Simulation summary

orthorhombic Ag$_{3}$W$_{5}$ (Immm)
functional: GGA-PBEsol
elastic-constant Debye temperature T$_{D}$: 278.3 K

monoclinic GeS$_{2}$ (Pc), point defect B$_{\mathrm{Ge}}$ (site 5 of 6), 1 of 12 replaced
functional: MACE-MPA-0 (machine-learned potential)
substitution energy E$_{sub}$: 0.5 eV

tetragonal BiIn(101) surface (P4/nmm), 6.9 Å thick layer
functional: HSE12+SOC
remark: doubtful
density of states within about 0.2 eV of the Fermi energy: 0.261 states/eV per atom

tetragonal Sn$_{2}$AgMgSr(100) surface (I-4m2), 11.5 Å thick layer
functional: HSE
density of states within about 0.2 eV of the Fermi energy: 0.261 states/eV per atom

orthorhombic Ga$_{5}$Co$_{6}$Fe(010) surface (Cmmm), 6.0 Å thick layer
functional: GGA-PBEsol
density of states within about 0.2 eV of the Fermi energy: 0.811 states/eV per atom
spin polarisation in the vicinity of the Fermi level: -39.53 %
maximum local spin moment: 2.551 μ_B

CoRuY$_{2}$, slab model of the (110) surface, around 7 angstroms thick, outermost cobalt swapped out for platinum
functional: PBEsol+DMFT
largest local d moment surviving at long times in the paramagnet: 0.885 μ_B
max. instantaneous d moment: 1.581 μ_B
mass enhancement m*/m: 1.570

Cs2TlCl5 (I4mm), (100) surface, 19.3 Å film
functional: HSE
ionization energy: 8.0 eV

triclinic Hg$_{2}$Cd$_{2}$PbSe$_{5}$ (P1), neutral point defect V$_{\mathrm{Cd}}$ (site 2 of 2), supercell size: 30 atoms, reference: pure elements
functional: GGA-PBEsol
defect formation energy: 2.2 eV